Computed values

r2SCAN+rVV10 predicts that Tl2BeTe2 (P-4m2) has an enthalpy of formation of -0.26 eV per atom.
HSE06 predicts that NaBaBi (P-62m, no. 189) has a calculated E_gap of 0.90 eV.
RPBE adsorption energies and vibrations in a desorption rate by detailed balance gives Pd3Pt on Rh(111) at 50 °C and −1.7% strain a desorption temp. of 324 K.
r2SCAN predicts that a Ti3Ir9Pt6H2(010) slab (C222, no. 21) has a surface energy per unit area of 0.83 J/m^2.
HSE06 predicts that NaAs4O6Cl (Cm, no. 8) has a calculated smallest direct gap of 4.60 eV.
r2SCAN gives Hf2ON2 (Ibca) a volume per atom of 12.7 Å^3/atom.
r2SCAN+rVV10 gives Ba2Ru (Fm-3m, no. 225) an enthalpy of formation of 0.43 eV per atom.
r2SCAN+rVV10 gives HgCdO2 (C2/m) a volumetric mass density of 9.52 g cm⁻³, an E_hull (compound itself excluded from the hull) of -13 meV/atom and a cohesive energy per atom of 2.84 eV per atom.